Computed values

Crystal & Case & Functional & Remark & Result \\
\hline
atomic O adsorbed on Ru(10-15) precovered with 5.9 O per nm² & 1.69 nm² cell & rev-vdW-DF2 & this method missed its lab check on clean surfaces; the search may have missed a lower arrangement of the layer & E_f (vs. H2O(g), H2(g)) 0.00 eV \\
CH3O on the (110) surface of molybdenum precovered with 2.7 CH2CHCH2 species per nm² & 1.12 nm² cell & RPBE//rev-vdW-DF2 & the same calculation in rev-vdW-DF2 missed its lab check on clean surfaces & E_form (ref. CH4(g), H2O(g), H2(g)) 0.58 eV; shift in adsorption energy vs. the clean surface (positive if weaker) 0.27 eV \\